First-principles data

Calculations on InMo₃O₉ (No. 183) with MVS yield a net magnetization of 0.08 Bohr magnetons per atom.
With LDA+U, we obtain for PbNiF₆ (No. 148) a net magnetization of 0.25 Bohr magnetons per atom.
Calculations on NbTaV₂O₈ (No. 30) (under an applied pressure of 12 GPa) with WC yield a net magnetization of 0.33 Bohr magnetons per atom.
With PBEsol, we obtain for ordered Zr₀.₅Ti₀.₅Co (No. 123) (P4/mmm chemical order, 67% hetero-pairs) a net magnetization of 0.29 Bohr magnetons per atom.
Calculations on rutile MoO₂ with SCAN (remark: doubtful: the cells may differ in a second way, such as a distortion that only some of them made, so their differences needn't come from the stated change) yield a net magnetization of 0.67 Bohr magnetons per atom.
Calculations on ZnFeMnMo (No. 216) with rVV10 yield a net magnetization of 0.22 Bohr magnetons per atom.
With AM05, we obtain for NiCa₃N₃ (No. 63) (remark: doubtful: the smearing may have much effect on the result) a net magnetization of 0.10 Bohr magnetons per atom.
With r2SCAN+SOC, we obtain for TiKCl₃ (No. 194) (remark: doubtful) a net magnetization of 0.23 Bohr magnetons per atom.
Calculations on FeNaO₆I (No. 149) (under an applied pressure of 5 GPa) with r²SCAN yield a net magnetization of 0.22 Bohr magnetons per atom.
With WC, we obtain for Fe4Ni5 (I4/mmm) a net magnetization of 1.58 Bohr magnetons per atom.
With v2-sregTM, we obtain for Heusler-type Mn₃Si (+0.5% uniaxial deformation along [111]) a net magnetization of 0.75 Bohr magnetons per atom.
With r²SCAN, we obtain for Au₅Mo (No. 10) (-1.6% equibiaxial strain in (001)) a net magnetization of 0.00 Bohr magnetons per atom.
Calculations on Ag₃Pt₆Rh (No. 156) with vdW-DF-cx yield a net magnetization of 0.01 Bohr magnetons per atom.
With AM05, we obtain for Ta2FeCu (P4/mmm) (on the lattice of Hf2FeCu) a net magnetization of 0.24 Bohr magnetons per atom.
With r²SCAN, we obtain for Ni7Sn (Fm-3m) (at 1.5 GPa) a net magnetization of 0.46 Bohr magnetons per atom.
Calculations on Nb₂CoCa₃O₉ (No. 164) with PBEsol+SOC yield a net magnetization of 0.20 Bohr magnetons per atom.
With PBEsol+SOC, we obtain for CuNpPO (No. 129) a net magnetization of 0.67 Bohr magnetons per atom.
With PBEsol, we obtain for Mo₃Ni₂O₈ (No. 186) (+1% uniaxial deformation along [0001]) (remark: doubtful: a label or description may not fit the structure that was computed) a net magnetization of 0.30 Bohr magnetons per atom.
With HSE06, we obtain for VHfO₄ (No. 12) (+1.6% equibiaxial strain in (001)) a net magnetization of 0.17 Bohr magnetons per atom.
With HSE06, we obtain for Au₈Fe₂Nb (No. 12) a net magnetization of 0.55 Bohr magnetons per atom.
With r²SCAN, we obtain for CaRh2O6 (P-31m) a net magnetization of 0.44 Bohr magnetons per atom.
With LDA, we obtain for NbFeBa₂O₆ (No. 123) (initialized in the P4/mmm phase) a net magnetization of 0.39 Bohr magnetons per atom.
Calculations on NbVS2Se2 (P-3m1) with rMS-RPBEl yield a net magnetization of 0.19 Bohr magnetons per atom.
Calculations on Co₃NiB₂ (No. 42) with LDA yield a net magnetization of 0.33 Bohr magnetons per atom.
With PBEsol, we obtain for Ni₆CoSb (No. 123) (+1% biaxial strain parallel to (110), zero out-of-plane strain) a net magnetization of 0.52 Bohr magnetons per atom.
Calculations on MoV₂Se₂Te₄ (No. 156) (at the lattice parameters of Nb₂MoSe₂Te₄) with HSE06 yield a net magnetization of 0.22 Bohr magnetons per atom.
With PBEsol, we obtain for Fe5Co6In (Immm) (-1.6% biaxial strain in the (001) plane) a net magnetization of 1.93 Bohr magnetons per atom.
Calculations on Au₃Mn₂ (No. 139) with WC yield a net magnetization of 1.63 Bohr magnetons per atom.
With HSE06, we obtain for Ni₄PtCoFe₆ (No. 38) a net magnetization of 1.95 Bohr magnetons per atom.
Calculations on MnCu₂SiSSe₃ (No. 8) with TASK yield a net magnetization of 0.62 Bohr magnetons per atom.
Calculations on Ni₄PtPd₂Fe (No. 47) (at the lattice parameters of FeCo₂PtNi₄) with BLYP yield a net magnetization of 0.76 Bohr magnetons per atom.
Calculations on Cr₂Nb₂VN₅ (No. 44) with TASK yield a net magnetization of 0.70 Bohr magnetons per atom.